Mg$_{3}$Cd$_{3}$S$_{5}$Te (Cm), P-on-S substitution (site 3 of 5), 1 in 15 by GGA-PBEsol (remark: doubtful) -> theoretical maximum bandgap in the neighbourhood of the Fermi energy 1.230 eV
chalcopyrite CuAlSe$_{2}$, Ni-on-Cu substitution, 10% Ni by HSE06 -> theoretical maximum bandgap in the neighbourhood of the Fermi energy 2.198 eV, theoretical occupied-unoccupied gap 2.198 eV, net spin magnetisation per cell 1 μB, largest on-site spin moment 0.947 μB [measured: undoped CuAlSe2 (I-42d): band gap 2.6 eV]
ZnSiO$_{3}$ (Ibam), As-on-Si substitution, 1 in 8 by HSE06 -> theoretical maximum bandgap in the neighbourhood of the Fermi energy 2.196 eV, theoretical occupied-unoccupied gap 2.196 eV, net spin magnetisation per cell 1 μB, largest on-site spin moment 0.201 μB
tetragonal PbTiO3 (P4mm), Ba substituting for Ti, 1 in 8 by HSE06 -> theoretical maximum bandgap in the neighbourhood of the Fermi energy 3.207 eV, theoretical occupied-unoccupied gap 0.000 eV